Simulation summary

According to r2SCAN, BeCdO$_{2}$ (110) (space group I-42d, tetragonal) (film thickness 8.2 Å) has a surface formation energy of 1.1 J/m².
According to r2SCAN, Nb$_{2}$PdSi$_{2}$ (100) (space group P4/mbm, tetragonal) (film thickness 12.8 Å) has a work function Φ of 3.8 eV.
According to r2SCAN, a silver substitutional on cadmium (next to 1 S and 3 Te) in Cd$_{3}$STe$_{2}$ (space group P3m1, trigonal) (Ag doping level: 16.7%) has a unit cell dimension a of 4.400 angstrom, a c lattice constant of 11.11 angstrom, an average distance from the dopant site to its 4 nearest neighbors of 2.698 angstrom and a relative change in volume per atom of -2.317 %.
At the LAK level, La2PoTe (space group P4/mmm) shows a computed band-gap energy of 0.0 eV.
At the HSE06 level, the (100) surface of TiRh2Sn (space group I4/mmm) (8.2 Å film) shows a computed band-gap energy of 0.0 eV.
According to PBEsol, the (11-20) surface of YScO2 (space group R-3m) (10.6 Å film) has a work function Φ of 2.6 eV.
At the HISS level, MgZn$_{2}$Se$_{2}$Te (100) (space group Imm2, orthorhombic) (film thickness 8.3 Å) shows an electron affinity of 3.2 eV.
According to LDA, a neutral missing platinum atom (6-fold site) in Pt$_{2}$BiSe$_{3}$ (space group R-3m, rhombohedral) (48-atom cell, μ$_{i}$ = μ$_{i}$(pure element)) (remark: doubtful: it includes the strain energy of another functional's geometry) has a formation energy of 1.8 eV.